Simulation summary

r2SCAN meta-GGA predicts that a N_i center in Hf1 N2 Y1 (R-3m, #166) has a N–host binding energy for a single guest atom of -2.39 eV, a relaxation volume of one N interstitial of 14.5 Å^3 and a change in the cell's net magnetic moment due to a single nitrogen interstitial of 0.00 μ_B.
r2SCAN meta-GGA predicts that a N_i center in eta-carbide Ti3NiAl2C has a N–host binding energy for a single guest atom of 3.26 eV, a relaxation volume of one N interstitial of 1.3 Å^3 and a change in the cell's net magnetic moment due to a single nitrogen interstitial of 0.00 μ_B.
r2SCAN meta-GGA predicts that a N_i center in Ga12 Hf1 Y3 (P4/mmm, #123) has a N–host binding energy for a single guest atom of -0.11 eV, a relaxation volume of one N interstitial of 13.9 Å^3 and a change in the cell's net magnetic moment due to a single nitrogen interstitial of 0.00 μ_B.